Calculated properties

Crystal, Case, Theory, Remark, IE (higher-E_vac face) [eV], Depth of the valence band maximum below the lower of the two surface vacuum levels [eV], Higher-vacuum-level-side electron affinity [eV], Electron affinity (EA) on the lower-vacuum-level side [eV], Calculated band gap (counting any surface states) [eV]
unsupported 8-cation-layer Hf0.5Zr0.5O2 (210) slab cleaved from the antipolar Pbca phase, "indices defined for lattice constants 10.0, 5.2, 5.1 Å, hafnium and zirconium occupying alternate planes, double-sided adsorption with 6 H2O per side in a 73 Å² cell", r²SCAN+rVV10, not checked against measurements; sensitive to the arrangement of H; the k-mesh can miss a band edge, 6.41, 6.26, 1.84, 1.69, 4.6